{"formula": "Ag₅Cu₃Pt₈", "sg": "R-3m", "case": "(0001) slab", "xc": "r2SCAN+rVV10", "surface energy [J/m2]": 1.6}
{"formula": "LiCr₄Rh(CO)₂₀(C₂HNF₂)₃(CN)F₂", "sg": "P1", "xc": "r2SCAN+rVV10", "remark": "the magnetic order is undecided", "largest local moment [Bohr magnetons]": 1.95, "μ_0M_s [T]": 0.04, "FM stabilisation energy against the most favourable competing order [meV per magnetic atom]": 0.0}
{"formula": "BaO₆Pt₃", "sg": "Cmmm", "xc": "DFT (r2SCAN)", "compression modulus [GPa]": 188}
{"formula": "Na₃O₄Ta", "sg": "Pmn2₁", "case": "(010) slab", "xc": "DFT (r2SCAN)", "surface energy [J/m2]": 0.4}
{"formula": "Ba2Zr6N9", "sg": "Immm", "xc": "a learned potential, on a structure that the potential relaxed and DFT didn't", "volume after relaxation with a machine-learning interatomic potential instead of DFT [Å^3/atom]": 16.54, "E_f (MLIP energy and geometry, not DFT-relaxed) [eV atom⁻¹]": -1.533, "ML-potential decomposition energy (negative if stable, structure relaxed by the potential and not by DFT) [meV/atom]": 69}
{"formula": "Ca₈Cu₇F₃₂Sr", "sg": "Pmmm", "xc": "r2SCAN+U", "calculated bandgap energy [eV]": 3.1}
{"formula": "Pb₆S₅", "sg": "C2/m", "xc": "r2SCAN+rVV10", "atomic volume [Å^3/atom]": 27}
{"formula": "Rh₂Sc₅", "sg": "C2/c", "case": "(110) slab", "xc": "DFT (r2SCAN)", "surface energy [J/m2]": 1.4}
{"formula": "TmMo6S8", "sg": "R-3", "xc": "DFT (r2SCAN)", "atomic volume [Å^3/atom]": 18}
{"formula": "Li₃Nb₂O₆V", "sg": "Cmcm", "case": "(010) slab", "xc": "DFT (r2SCAN)", "surface energy [J/m2]": 1.8}
{"formula": "FeW7Se15S", "sg": "Cm", "xc": "r2SCAN+rVV10", "heat of formation [eV atom⁻¹]": -0.5}
{"formula": "Ga₂Ni₅Zn₆", "sg": "I-43m", "case": "(110) slab, nonmagnetic calculation", "xc": "DFT (r2SCAN)", "surface energy [J/m2]": 1.4}
{"formula": "CdIn₂NaO₁₂P₃", "sg": "C2/c", "xc": "r2SCAN+rVV10", "compression modulus [GPa]": 93}
{"formula": "CrSn2O4(PO4)2", "sg": "Pbcn", "xc": "r2SCAN+rVV10", "D_calc [g/cm^3]": 3.88, "formation energy ΔEcp relative to the most competing phases [meV/atom]": 12, "cohesive energy [eV atom⁻¹]": 5.13}
{"formula": "N₁₆O₉WZr₁₅", "sg": "R3", "xc": "DFT (r2SCAN)", "atomic volume [Å^3/atom]": 13}
{"formula": "AlCaLiN₂", "sg": "P2₁/c", "xc": "r2SCAN+U ΔSCF, scaled to measurement", "predicted lowest Ce³⁺ 4f → 5d excitation energy [eV]": 1.84}
{"formula": "BeLi₂₄P₄Zn₇", "sg": "P3m1", "case": "(0001) slab", "xc": "RPBE", "ΔE_N (RPBE) [eV]": -1.38}
{"formula": "PbS₂", "sg": "P-3m1", "xc": "r2SCAN+rVV10", "calculated bandgap energy [eV]": 0.4}
{"formula": "Cu₂₄Dy₄Na₃O₃₂Zn", "sg": "I23", "xc": "r2SCAN+U", "remark": "4f moments left out", "largest local moment [Bohr magnetons]": 0.57, "μ_0M_s [T]": 0.00, "absolute spin polarisation at the Fermi level [%]": 0.00, "FM stabilisation energy against the most favourable competing order [meV per magnetic atom]": -53}
{"formula": "ordered Hg₀.₅Zn₀.₅Se₀.₇₅S₀.₂₅", "sg": "C2", "xc": "HSEsol", "calculated minimum direct band gap [eV]": 1.05, "D_calc [g/cm^3]": 6.85, "formation energy ΔEcp relative to the most competing phases [meV/atom]": 30}
{"formula": "Ge₂MnMoZr₂", "sg": "P-4m2", "xc": "DFT (r2SCAN)", "magnetic moment [μ_B/atom]": 0.0}
{"formula": "CuN₄O₁₂Pd", "sg": "P2₁", "xc": "r2SCAN+U+rVV10", "shear modulus [GPa]": 9, "Young's modulus (Y) [GPa]": 22}
{"formula": "Mo₃S₁₄Ta₄", "sg": "R3", "xc": "DFT (r2SCAN)", "magnetic moment [μ_B/atom]": 0.0}
{"formula": "Ge9Se16F4", "sg": "P1", "xc": "r2SCAN+rVV10", "magnetic moment [μ_B/atom]": 0.0}